{"compound": "FeCu", "space_group": "P4/mmm", "method": "PBEsol", "remark": "doubtful: the cell and its end members may not have kept one structure", "mixing enthalpy (reference states: Fe and Cu, both in space group Fm3̄m) [meV atom⁻¹]": 131.9}